DFT results

compound	system	theory	remark	result
α-cristobalite SiO2(101) with 4.9 single silanols per nm²	reaction O-Ru(C5H5)* + N2H4 → O-Ru(NHNH2)* + CpH (co-reactant's ligand exchange; following O-H* + RuCp2 → O-Ru(C5H5)* + CpH; the grafted Ru is bonded to one O and one OH of the surface), 1.63 nm² cell	r2SCAN+rVV10	not checked against measurements	adsorption energy before reaction (negative if bound) -1.60 eV; reaction energy (from the separated reactants to the separated products) 2.41 eV; reaction energy (from the separated reactants to the separated products, at the best site found) 1.66 eV; reaction energy (from the separated reactants to the adsorbed products, before desorption) -0.44 eV; desorption energy of the gaseous product 2.85 eV
Si(100)-(2×1) surface with every surface dimer terminated by one Cl per atom	etch step H(g) → H (on its neighbour Si), with the surface's Si-Si parted (the first reaction of H• near the Si-Si back bond of (*Si)2(*SiCl)SiCl), 1.18 nm² cell	RPBE//r2SCAN+rVV10	not checked against measurements	adsorption energy before reaction (negative if bound) 0.08 eV; reaction energy (from the separated reactants to the product) -0.79 eV